DFT results

With PBE0-D3(BJ), we obtain for the gas-phase reaction BH2N(CH3)2 → BN(CH3)2 + H2 (remark: not checked against measurements) a reaction enthalpy at 298 K of 322.0 kJ mol⁻¹ and a ΔS_reaction (T = 298 K, P = 1 bar) of 130 J/(mol K). With r2SCAN-D4//ωB97X-D3(BJ), we obtain for the exchange reaction SiH2I2(g) + SiH2Cl2(g) → SiHClI2(g) + SiH3Cl(g) (remark: not checked against measurements) an enthalpy of reaction at 298 K of 6.2 kJ mol⁻¹. Calculations on the gas-phase oxidative addition Ru(cod)(CO)2 + H2 → RuH2(cod)(CO)2 (cod: 1,5-cyclooctadiene) with PW6B95-D3(BJ)//ωB97X-D3(BJ) (remark: the same calculation in ωB97M-V missed its lab check on transition metals' reaction enthalpies) yield an enthalpy of reaction at 298 K of -72.4 kJ mol⁻¹. With PW6B95-D3(BJ)//ωB97X-D3(BJ), we obtain for the gas-phase abstraction Mo(N(CH3)2)4 + OH → Mo(CH3NCH2)(N(CH3)2)3 + H2O (remark: the same calculation in ωB97M-V missed its lab check on transition metals' reaction enthalpies) an enthalpy of reaction at 298 K of -198.8 kJ mol⁻¹. With ωB97M-V//PBE0-D3(BJ), we obtain for the gas-phase reaction Cu(Me-amd)2 + H2O → Cu(OH)(Me-amd) + HMe-amd (Me-amd: N,N'-dimethylacetamidinato) (remark: not checked against measurements) a reaction enthalpy at 298 K of 52.4 kJ mol⁻¹, a reaction Gibbs free energy at 298 K and 1 bar of 42 kJ mol⁻¹, a reaction Gibbs free energy at 500 K and 1 bar of 32 kJ mol⁻¹ and a reaction Gibbs free energy at 700 K and 1 bar of 21 kJ mol⁻¹. With ωB97M(2)//PBE0-D3(BJ), we obtain for the gas-phase reaction GeCl3(NEt2) → GeCl3(NHEt) + C2H4 (remark: not checked against measurements) a reaction enthalpy at 298 K of 78.1 kJ mol⁻¹. Calculations on the gas-phase reaction GaMe2(NiPr2) → GaMe2(NHiPr) + propene with ωB97M(2)//PBE0-D3(BJ) (remark: not checked against measurements) yield a reaction enthalpy at 298 K of 64.2 kJ mol⁻¹. With r2SCAN-D4//PBE0-D3(BJ), we obtain for the gas-phase reaction BCl2(OEt) → BHCl2 + MeCHO (remark: not checked against measurements) a reaction enthalpy at 298 K of 203.0 kJ mol⁻¹. Calculations on the gas-phase reaction RhF3 → RhF2 + F with rev-vdW-DF2//PBE0-D3(BJ) (remark: not checked against measurements) yield a reaction enthalpy at 298 K of 321.4 kJ mol⁻¹. With ωB97M(2)//PBE0-D3(BJ), we obtain for the gas-phase reaction AlH2(NHMe) → AlH + MeNH2 (remark: not checked against measurements) a reaction enthalpy at 298 K of 212.4 kJ mol⁻¹. With PW6B95-D3(BJ)//ωB97X-D3(BJ), we obtain for the gas-phase abstraction WH2Cp2 + CH3 → WHCp2 + CH4 (remark: the same calculation in ωB97M-V missed its lab check on transition metals' reaction enthalpies; strong spin-orbit coupling is left out) an enthalpy of reaction at 298 K of -134.0 kJ mol⁻¹. With CCSD(T)//ωB97X-D3(BJ), we obtain for the bimolecular gas-phase insertion step SiF2 + MoOCl4 → MoO(SiClF2)Cl3 (remark: the same calculation in ωB97M-V missed its lab check on transition metals' reaction enthalpies) an enthalpy of reaction at 298 K of -195.3 kJ mol⁻¹. With PW6B95-D3(BJ)//ωB97X-D3(BJ), we obtain for the gas-phase abstraction Al(CH3)2Cl + SiH3 → Al(CH3)2 + SiH3Cl an enthalpy of reaction at 298 K of 55.6 kJ mol⁻¹. With PBE0-D3(BJ), we obtain for the gas-phase reaction Hf(N(CH3)2)3Cp → Hf(N(CH3)2)3 + Cp (remark: not checked against measurements) a reaction enthalpy at 298 K of 406.7 kJ mol⁻¹ and a ΔS_reaction (T = 298 K, P = 1 bar) of 214 J/(mol K). With CCSD(T)//PBE0-D3(BJ), we obtain for the gas-phase reaction In(acac) + H2O → In(OH) + Hacac (acac: acetylacetonato) (remark: not checked against measurements) a reaction enthalpy at 298 K of 74.7 kJ mol⁻¹. With CCSD(T)//ωB97X-D3(BJ), we obtain for the exchange reaction TiCl4(g) + BH3(g) → TiHCl3(g) + BH2Cl(g) (remark: not checked against measurements) an enthalpy of reaction at 298 K of 75.3 kJ mol⁻¹. With ωB97M-V//PBE0-D3(BJ), we obtain for the gas-phase reaction BiH2(OtBu) → BiH + tBuOH (remark: not checked against measurements; spin-orbit coupling is treated only roughly) a reaction enthalpy at 298 K of -6.9 kJ mol⁻¹, a reaction Gibbs free energy at 298 K and 1 bar of -48 kJ mol⁻¹, a reaction Gibbs free energy at 500 K and 1 bar of -76 kJ mol⁻¹ and a reaction Gibbs free energy at 700 K and 1 bar of -104 kJ mol⁻¹. Calculations on the gas-phase reaction MoOCl4 + H2 → Mo(O)HCl3 + HCl with r2SCAN-D4//PBE0-D3(BJ) (remark: not checked against measurements) yield a reaction enthalpy at 298 K of 63.3 kJ mol⁻¹. With r2SCAN+rVV10//PBE0-D3(BJ), we obtain for the gas-phase reaction TaCl4 → TaCl3 + Cl (remark: a ground state's spin is unsure) a reaction enthalpy at 298 K of 433.7 kJ mol⁻¹. Calculations on the gas-phase abstraction Ru(CH3)Cp(CO)2 + H → Ru(CH2)Cp(CO)2 + H2 with ωB97M-V//ωB97X-D3(BJ) (remark: this method missed its lab check on transition metals' reaction enthalpies) yield an enthalpy of reaction at 298 K of -15.3 kJ mol⁻¹, a molar Gibbs energy change on reaction at 100 °C and a pressure of 1 bar of -27.3 kJ mol⁻¹, a molar Gibbs energy change on reaction at 200 °C and a pressure of 1 bar of -30.8 kJ mol⁻¹, a molar Gibbs energy change on reaction at 300 °C and a pressure of 1 bar of -34.3 kJ mol⁻¹ and a molar Gibbs energy change on reaction at 400 °C and a pressure of 1 bar of -38.0 kJ mol⁻¹. With optB88-vdW//PBE0-D3(BJ), we obtain for the gas-phase reaction CH3CCN(CH3)CH3 → CH3CCNCH3 + CH3 a reaction enthalpy at 298 K of 246.2 kJ mol⁻¹. Calculations on the gas-phase silylation SiBr4 + SiH4 → SiH3SiBr3 + HBr with PW6B95-D3(BJ)//ωB97X-D3(BJ) (remark: not checked against measurements) yield an enthalpy of reaction at 298 K of 71.3 kJ mol⁻¹. Calculations on the gas-phase reaction NbI5 → NbI4 + I with optB88-vdW//PBE0-D3(BJ) (remark: not checked against measurements) yield a reaction enthalpy at 298 K of 162.9 kJ mol⁻¹. Calculations on the gas-phase reaction HfCp2Me2 + H2O → HfCp2Me(OH) + CH4 with ωB97M-V//PBE0-D3(BJ) (remark: not checked against measurements) yield a reaction enthalpy at 298 K of -153.3 kJ mol⁻¹, a reaction Gibbs free energy at 298 K and 1 bar of -151 kJ mol⁻¹, a reaction Gibbs free energy at 500 K and 1 bar of -149 kJ mol⁻¹ and a reaction Gibbs free energy at 700 K and 1 bar of -147 kJ mol⁻¹. Calculations on the gas-phase reaction TaCl4(OEt) → TaHCl4 + MeCHO with CCSD(T)//PBE0-D3(BJ) (remark: not checked against measurements) yield a reaction enthalpy at 298 K of 225.8 kJ mol⁻¹. With PBE0-D3(BJ)//ωB97X-D3(BJ), we obtain for the formation of CuH2Cl from CuCl and H2 by gas-phase oxidative addition (remark: the same calculation in ωB97M-V missed its lab check on transition metals' reaction enthalpies; a species has a lower, rearranged form; a species is a high-lying triplet, not what would really form) an enthalpy of reaction at 298 K of 234.1 kJ mol⁻¹. Calculations on the gas-phase reaction SiI3N(CH3)2 → CH3NCH2 + SiHI3 with ωB97M-V//PBE0-D3(BJ) (remark: not checked against measurements) yield a reaction enthalpy at 298 K of 165.2 kJ mol⁻¹. With ωB97M(2)//PBE0-D3(BJ), we obtain for the gas-phase reaction V(iPr)4 → VH(iPr)3 + propene (remark: not checked against measurements) a reaction enthalpy at 298 K of 111.6 kJ mol⁻¹. Calculations on the gas-phase reaction SnMe3(NHtBu) → SnMe3(NH2) + Me2C=CH2 with PBE0-D3(BJ) (remark: not checked against measurements) yield a reaction enthalpy at 298 K of 68.8 kJ mol⁻¹ and an entropy of reaction, ΔS_rxn (T = 298 K, P = 1 bar) of 192 J/(mol K). Calculations on the gas-phase reaction Zn(tBu)2 → ZnH(tBu) + Me2C=CH2 with ωB97M-V//PBE0-D3(BJ) (remark: not checked against measurements) yield a reaction enthalpy at 298 K of 67.7 kJ mol⁻¹, a reaction Gibbs free energy at 298 K and 1 bar of 18 kJ mol⁻¹, a reaction Gibbs free energy at 500 K and 1 bar of -18 kJ mol⁻¹ and a reaction Gibbs free energy at 700 K and 1 bar of -54 kJ mol⁻¹. Calculations on the gas-phase reaction Al(CH3CH(CH3)O)(CH3)2 → Al(CH3CH(CH3)O)(CH3) + CH3 with optB88-vdW//PBE0-D3(BJ) (remark: not checked against measurements) yield a reaction enthalpy at 298 K of 324.4 kJ mol⁻¹. Calculations on the formation of RuH(NH2)Cl2(CO)2 from RuCl2(CO)2 and NH3 by gas-phase oxidative addition with PBE0-D3(BJ)//ωB97X-D3(BJ) (remark: the same calculation in ωB97M-V missed its lab check on transition metals' reaction enthalpies) yield an enthalpy of reaction at 298 K of 62.9 kJ mol⁻¹.